Calculated properties

formula & symmetry & functional & remark & net magnetization [μB/atom] \\
\hline
ScRhSb & Pnma & DFT (PBEsol) & - & 0.0 \\
PuReB$_{2}$ & Pnma & r2SCAN meta-GGA & - & 0.0 \\
NbV3O8 & Cmmm & HSE06 hybrid DFT & the magnetic order is undecided & 0.3 \\
Sm$_{4}$NiZn & F$\bar{4}$3m & r2SCAN meta-GGA & 4f moments left out & 0.0 \\
Sr3Ga2O6 & P21/c & r2SCAN meta-GGA & - & 0.0 \\
CaNiF5 & C2/c & r2SCAN meta-GGA & - & 0.0 \\
MgNiIr & Imma & r2SCAN meta-GGA & the magnetic order is undecided & 0.0 \\
Nb$_{3}$GaC$_{2}$ & P6$_{3}$/mmc & r²SCAN+rVV10 & - & 0.0 \\
Sr$_{24}$Hf$_{5}$SiO$_{36}$ & P$\bar{3}$ & r2SCAN meta-GGA & - & 0.0 \\
Cu$_{2}$HfGe & P6$_{3}$/mmc & r2SCAN meta-GGA & - & 0.0 \\
Pd$_{2}$AgGa & P4/mmm & r2SCAN meta-GGA & - & 0.0 \\
PrTiN$_{2}$ & R$\bar{3}$m & r2SCAN meta-GGA & 4f moments left out & 0.0 \\
ordered Ba$_{0.25}$Sr$_{0.75}$TiO$_{3}$ & Pmm2 & HSE06 hybrid DFT & - & 0.0 \\
BaIrO$_{2}$ & Cmcm & r2SCAN meta-GGA & the magnetic order is undecided & 0.0 \\
DyPdCd$_{2}$ & Cmcm & r2SCAN meta-GGA & 4f moments left out & 0.0 \\
V$_{6}$O$_{13}$ (hexavanadium tridecaoxide) & C2 & HSE06 hybrid DFT & - & 0.0 \\